(10$\bar{1}$0) ZrCoC surface in P$\bar{6}$2m, #189, film 15.4 angstroms in thickness by PBEsol -> net spin moment 0.13 Bohr magnetons per atom
(100) U$_{2}$Pt$_{2}$In surface in P4$_{2}$/mnm, #136, film 14.8 angstroms in thickness by r²SCAN -> net spin moment 0.80 Bohr magnetons per atom
Na$_{2}$SrCoO$_{4}$ in I$\bar{4}$, #82 by r2SCAN+rVV10 -> net spin moment 0.38 Bohr magnetons per atom
(11$\bar{2}$0) IrCo$_{3}$Ni$_{2}$ surface in P3m1, #156, film 6.4 angstroms in thickness by LDA -> net spin moment 1.10 Bohr magnetons per atom
(001) MnSe$_{2}$O$_{5}$ surface in C2/c, #15, film 12.7 angstroms in thickness by HISS -> net spin moment 0.62 Bohr magnetons per atom
CrPd$_{3}$Au in C2/c, #15 by HSE06 (remark: not the ground state) -> net spin moment 0.80 Bohr magnetons per atom
MoFe4 in I4/mmm, (101) surface, 8.4 Å film by PBEsol -> net spin moment 1.83 Bohr magnetons per atom
Cr$_{2}$Pd$_{3}$Pt$_{5}$ in Pm, #6 by r2SCAN+SOC (remark: not the ground state) -> net spin moment 0.63 Bohr magnetons per atom
PbCuF4 in C2/m, (010) surface, 11.5 Å film by r²SCAN -> net spin moment 0.08 Bohr magnetons per atom
Mn$_{2}$NiAl$_{3}$ in P4/mmm, #123 by r²SCAN -> net spin moment 0.90 Bohr magnetons per atom
potassium chromite in P6$_{3}$/mmc, #194 by HSE06 (remark: not the ground state) -> net spin moment 0.75 Bohr magnetons per atom
Ni$_{3}$Cu in P4/mmm, #123 by r2SCAN+SOC -> net spin moment 0.46 Bohr magnetons per atom
PbMnBr$_{4}$ in P2/m, #10 by r2SCAN+D3(BJ)+SOC -> net spin moment 0.83 Bohr magnetons per atom
Na$_{2}$AuCoO$_{4}$ in Amm2, #38 by PBEsol (remark: not the ground state) -> net spin moment 0.25 Bohr magnetons per atom
(100) Ba$_{2}$Mn$_{3}$As$_{2}$O$_{2}$ surface in I4/mmm, #139, film 5.9 angstroms in thickness by PBEsol (remark: not the ground state) -> net spin moment 1.03 Bohr magnetons per atom
Hf$_{4}$Se, (100)-cut slab, roughly 8 Å in thickness, outermost Hf sites occupied by Ti by r²SCAN -> net spin moment 0.31 Bohr magnetons per atom
(001) IrCo$_{6}$Ni$_{5}$ surface in Immm, #71, film 5.2 angstroms in thickness by r²SCAN -> net spin moment 1.43 Bohr magnetons per atom
Mn$_{2}$FeAs in F$\bar{4}$3m, #216 by OFR2 (remark: doubtful) -> net spin moment 0.75 Bohr magnetons per atom
ErCuGe in P63mc by PBEsol -> net spin moment 0.90 Bohr magnetons per atom
(001) Rh$_{4}$Co surface in C2/m, #12, film 5.6 angstroms in thickness by LDA -> net spin moment 0.46 Bohr magnetons per atom
Ba$_{3}$Ta$_{2}$CrO$_{9}$ in P$\bar{3}$m1, #164 by HSE06 -> net spin moment 0.13 Bohr magnetons per atom
Fe2Co3Ni2 in C2/m, (100) surface, 7.7 Å film by TM -> net spin moment 1.77 Bohr magnetons per atom
(001) VPt$_{3}$ surface in P2$_{1}$/m, #11, film 8.9 angstroms in thickness by r2SCAN+rVV10 (remark: doubtful) -> net spin moment 0.10 Bohr magnetons per atom
DyAgPb in P63mc by PBEsol -> net spin moment 1.59 Bohr magnetons per atom